When cubic strontium difluoride (space group Fm-3m) is calculated with HSE06@PBE, the theoretical band gap is 9.13 eV.
We ran PET-OMat-S (machine-learned potential) on TaZn2 (space group Cmmm) (-0.8% uniaxial strain along [001]) and found that its volume is 15.6 Å3/atom.
When gold (space group Fm-3m) is calculated with DFT (PBEsol), the C44 is 35.17 GPa. Measurements on it find a C44 of 42 GPa (fcc, 298 K).
We ran DFT (r2SCAN) on L12 ScPt3 and found that its bulk elastic modulus is 220 GPa.
We ran DFT (PBE) on ordered Mg0.5Zn0.5F2 (space group Cmmm) and found that its volume is 11.8 Å3/atom.
We ran SevenNet-l3i5 (machine-learned potential) on AlBN2 (space group P3m1) (-2.4% (0001) biaxial strain) and found that its volume is 8.0 Å3/atom.
We ran PET-OMAD-S+D3(BJ) (machine-learned potential) on Cu3AgCl4 (space group P-43m) and found that its volume is 19.4 Å3/atom.
When Pt3CoGeSi3 (space group Pm) (under 5 GPa) is calculated with PET-OMat-S (machine-learned potential), the volume is 14.3 Å3/atom.